r2SCAN with HSE06 band edges gives the Si<sub>Sb</sub> defect in SbO<sub>2</sub>F [#9] a transition level above valence band (+1/0) of 1.22 eV, a transition level below conduction band (+1/0) of 2.01 eV, a transition level above valence band (0/-1) of 1.34 eV and a transition level below conduction band (0/-1) of 1.89 eV. r2SCAN+rVV10 predicts that a (101) slab of potassium thallium bromide (KTlBr<sub>4</sub>) [#52] (terminated by Br over Tl, Br, Br, Br and K, from the bulk band edges) has an electron affinity of 6.03 eV. r2SCAN with HSE06 band edges predicts that the Fe<sub>Si</sub> defect in 4H-carborundum (site 2b at 1/3 2/3 0.25) has a zero phonon line (electron capture at charge +1) of 2.22 eV, a relaxation energy (electron capture at charge +1) of 0.23 eV, a mean phonon energy (electron capture at charge +1) of 85 meV, a lower bound on the Huang Rhys factor (electron capture at charge +1) of 2.7, a classical barrier to nonradiative capture (electron capture at charge +1) of 4.26 eV and an emission peak if radiative (electron capture at charge +1) of 1.99 eV. r2SCAN meta-GGA gives a randomly substituted solid solution of Ba<sub>5</sub>NbTa<sub>3</sub>O<sub>15</sub> [#164] a mean nearest neighbour distances (Nb–O) of 1.96 Å and a mean nearest neighbour distances (Ta–O) of 1.96 Å.